Computed values

Within r²SCAN+rVV10, GeAsP (space group No. 1) is found to have a hole density-of-states effective mass of 0.94 m_0, a hole effective density of states (Nv) at 300 K of 2.3e+19 per cm³ and an energy offset between the first and second valence bands of 0.74 eV.
Y2Te5O13 (space group No. 2) was studied in r²SCAN+rVV10, where its hole density-of-states effective mass equals 3.8 m_0, its hole effective density of states (Nv) at 300 K equals 1.8e+20 per cm³ and its energy offset between the first and second valence bands equals 0.09 eV.
Within r²SCAN+rVV10, SrC4O4·3H2O (space group No. 2) is found to have a hole density-of-states effective mass of 9.1 m_0, a hole effective density of states (Nv) at 300 K of 6.9e+20 per cm³ and an energy offset between the first and second valence bands of 0.00 eV.
KNbOI4 (space group C2) was studied in r²SCAN+rVV10, where its hole density-of-states effective mass equals 2.8 m_0, its hole effective density of states (Nv) at 300 K equals 1.2e+20 per cm³ and its energy offset between the first and second valence bands equals 0.19 eV.
ZnTl2Cl2F2 (space group No. 12) was studied in r²SCAN+rVV10, where its hole density-of-states effective mass equals 4.6 m_0, its hole effective density of states (Nv) at 300 K equals 2.4e+20 per cm³ and its energy offset between the first and second valence bands equals 0.06 eV.
TiOS (space group P21/m) was studied in r²SCAN+rVV10, where its hole density-of-states effective mass equals 1.2 m_0, its hole effective density of states (Nv) at 300 K equals 3.4e+19 per cm³ and its energy offset between the first and second valence bands equals 0.63 eV.
Cs3OF (space group No. 11) was studied in r²SCAN+rVV10, where its hole density-of-states effective mass equals 9.6 m_0, its hole effective density of states (Nv) at 300 K equals 7.4e+20 per cm³ and its energy offset between the first and second valence bands equals 0.00 eV.
HgC10N2H8Br2 (space group No. 65) was studied in r²SCAN+rVV10, where its hole density-of-states effective mass equals 3.2 m_0, its hole effective density of states (Nv) at 300 K equals 1.4e+20 per cm³ and its energy offset between the first and second valence bands equals 0.06 eV.